r2SCAN+rVV10 gives rs-MgO (16-f.u. supercell, 2 Mg replaced with Be) (one quasi-random cell, (111) film at 0% biaxial strain, space group Cm) (remark: not checked against measurements) a strain energy relative to the stress-free cell of 0.0 meV per formula unit and a mean in-plane stress (positive if tensile) of 0.0 GPa.

DFT (PBEsol) predicts that perovskite CaTiO3 ((001) film at -2% biaxial strain, space group Pm) (remark: not checked against measurements) has a strain energy relative to the stress-free cell of 45.6 meV per formula unit and a mean in-plane stress (positive if tensile) of -6.7 GPa.

DFT (PBEsol) predicts that Ruddlesden-Popper Sr3Hf2O7 ((001) film at 0% biaxial strain, space group Cmc21) (remark: not checked against measurements) has a strain energy relative to the stress-free cell of 0.0 meV per formula unit and a mean in-plane stress (positive if tensile) of 0.0 GPa.

DFT-LDA predicts that perovskite-structured SrHfO$_3$ (P21/m phase, (001) film, biaxial strain of -2%) (remark: not checked against measurements) has a strain energy relative to the stress-free cell of 56.6 meV per formula unit and a mean in-plane stress (positive if tensile) of -7.0 GPa.

r2SCAN+rVV10 gives the layered Ruddlesden-Popper perovskite Ba$_3$Zr$_2$O$_7$ (I4/mmm phase, (001) film, biaxial strain of 0%) (remark: not checked against measurements; functionals give different space groups) a strain energy relative to the stress-free cell of 0.2 meV per formula unit and a mean in-plane stress (positive if tensile) of 0.0 GPa.

r2SCAN+rVV10 predicts that Ruddlesden-Popper Sr5Ti4O13 ((001) film clamped to the lattice of SrRuO3, space group Ccc2) (remark: not checked against measurements; its symmetry isn't settled) has a strain energy relative to the stress-free cell of 10.5 meV per formula unit, a mean in-plane stress (positive if tensile) of 1.3 GPa and an imposed biaxial strain (positive if tensile) of 0.43 %.

DFT-LDA predicts that rutile TiO$_2$ (epitaxial (001) film with 50% of the strain needed to match RhO$_2$, P42/mnm symmetry) (remark: not checked against measurements) has a strain energy relative to the stress-free cell of 13.8 meV per formula unit, a mean in-plane stress (positive if tensile) of -5.6 GPa and an imposed biaxial strain (positive if tensile) of -1.35 %.

DFT-LDA predicts that rs-MgO (16-f.u. supercell, 4 Mg replaced with Be) (single quasi-random structure, (001) layer under -1% equibiaxial strain, sp. gr. P1) (remark: not checked against measurements) has a strain energy relative to the stress-free cell of 3.1 meV per formula unit and a mean in-plane stress (positive if tensile) of -2.9 GPa.

r2SCAN+rVV10 predicts that rutile TiO$_2$ with 1 Ti replaced by Ge in a supercell of 8 formula units (C2/m phase, (001) film, biaxial strain of 0%) (remark: not checked against measurements) has a strain energy relative to the stress-free cell of 0.0 meV per formula unit and a mean in-plane stress (positive if tensile) of 0.0 GPa.

DFT-LDA predicts that rutile TiO2 ((110) film at 0% biaxial strain, space group P42/mnm) (remark: not checked against measurements) has a strain energy relative to the stress-free cell of 0.0 meV per formula unit and a mean in-plane stress (positive if tensile) of 0.0 GPa.

DFT-LDA predicts that perovskite-structured LaScO$_3$ (P21/m phase, (001) film, biaxial strain of -2%) (remark: not checked against measurements) has a strain energy relative to the stress-free cell of 48.9 meV per formula unit and a mean in-plane stress (positive if tensile) of -6.5 GPa.

DFT-LDA gives rutile TiO$_2$ with 1 Ti replaced by Sn in a supercell of 8 formula units (C2/m phase, (110) film, biaxial strain of -2%) (remark: not checked against measurements) a strain energy relative to the stress-free cell of 47.9 meV per formula unit and a mean in-plane stress (positive if tensile) of -12.8 GPa.

DFT-LDA predicts that perovskite-structured CaZrO$_3$ (P21/m phase, (001) film, biaxial strain of +1%) (remark: not checked against measurements) has a strain energy relative to the stress-free cell of 13.4 meV per formula unit and a mean in-plane stress (positive if tensile) of 3.3 GPa.

DFT (PBEsol) predicts that oxygen-deficient Ga-doped rutile TiO$_2$ (2 Ti-site Ga and 1 O vacancy in 8 f.u.) (most energetically favorable configuration examined, (110) film with -2% biaxial misfit strain, symmetry Cm) (remark: not checked against measurements; for one orientation of the dopants) has a strain energy relative to the stress-free cell of 38.7 meV per formula unit and a mean in-plane stress (positive if tensile) of -10.1 GPa.

r2SCAN+rVV10 predicts that oxygen-deficient Al-doped rutile TiO$_2$ (2 Ti-site Al and 1 O vacancy in 8 f.u.) (most energetically favorable configuration examined, (001) film with -1% biaxial misfit strain, symmetry Cm) (remark: not checked against measurements) has a strain energy relative to the stress-free cell of 6.0 meV per formula unit and a mean in-plane stress (positive if tensile) of -3.3 GPa.

DFT (PBEsol) predicts that perovskite SrTiO3 with 4 Ba for Sr in 8 formula units (one quasi-random cell, (001) film clamped to the lattice of SrRuO3, space group P42mc) (remark: not checked against measurements; for one orientation of the dopants) has a strain energy relative to the stress-free cell of 4.9 meV per formula unit, a mean in-plane stress (positive if tensile) of -1.7 GPa and an imposed biaxial strain (positive if tensile) of -1.04 %.

DFT (PBEsol) gives (Al + F)-doped rutile TiO$_2$ (8-f.u. cell, 1 Ti replaced with Al, 1 O replaced with F) ((101) film strained to lattice-match SnO$_2$, minimum-energy configuration among those sampled, P1 space group) (remark: not checked against measurements; for one orientation of the dopants) a strain energy relative to the stress-free cell of 124.7 meV per formula unit, a mean in-plane stress (positive if tensile) of 10.5 GPa, a strain imposed on the film's plane through the basal lattice constant (positive if tensile) of 4.07 % and a strain imposed on the film's plane through lattice constant c (positive if tensile) of 9.43 %.

DFT-LDA gives perovskite-type SrTiO$_3$ in which barium replaces 3 of the strontium atoms in 4 formula units (lowest arrangement found, (001) film clamped to the lattice of SrMoO3, space group Pm) (remark: not checked against measurements; for one orientation of the dopants) a strain energy relative to the stress-free cell of 0.0 meV per formula unit, a mean in-plane stress (positive if tensile) of -0.3 GPa and an imposed biaxial strain (positive if tensile) of -0.14 %.

DFT-LDA predicts that rock-salt MgO with 1 Be for Mg in 16 formula units ((001) film at 0% biaxial strain, space group R3m) (remark: not checked against measurements) has a strain energy relative to the stress-free cell of 0.0 meV per formula unit and a mean in-plane stress (positive if tensile) of 0.0 GPa.

DFT (PBEsol) gives rutile TiO$_2$ (epitaxial (001) film fully strained on RuO$_2$, P42/mnm phase) (remark: not checked against measurements) a strain energy relative to the stress-free cell of 56.3 meV per formula unit, a mean in-plane stress (positive if tensile) of -11.0 GPa and an imposed biaxial strain (positive if tensile) of -2.77 %.

DFT (PBEsol) gives perovskite-structured SrZrO$_3$ (P21/m phase, (001) film, biaxial strain of -1%) (remark: not checked against measurements) a strain energy relative to the stress-free cell of 12.3 meV per formula unit and a mean in-plane stress (positive if tensile) of -3.0 GPa.

r2SCAN+rVV10 predicts that oxygen-deficient Al-doped rutile TiO$_2$ (2 Ti-site Al and 1 O vacancy in 8 f.u.) ((110) film commensurately strained to a IrO$_2$ substrate, minimum-energy configuration among those examined, Cm symmetry) (remark: not checked against measurements) has a strain energy relative to the stress-free cell of 125.3 meV per formula unit, a mean in-plane stress (positive if tensile) of 9.6 GPa, a strain imposed on the film's plane through the basal lattice constant (positive if tensile) of -1.32 % and a strain imposed on the film's plane through lattice constant c (positive if tensile) of 7.01 %.

DFT (PBEsol) gives rock-salt MgO with 2 Be for Mg in 16 formula units (one quasi-random cell, (111) film clamped to the lattice of VN, space group P1) (remark: not checked against measurements) a strain energy relative to the stress-free cell of 31.0 meV per formula unit, a mean in-plane stress (positive if tensile) of -10.3 GPa and an imposed biaxial strain (positive if tensile) of -2.75 %.

DFT (PBEsol) gives rutile TiO2 with 1 Al for Ti and 1 interstitial H in 8 formula units (lowest arrangement found, (001) film at +2% biaxial strain, space group P1) (remark: not checked against measurements) a strain energy relative to the stress-free cell of 22.5 meV per formula unit and a mean in-plane stress (positive if tensile) of 5.4 GPa.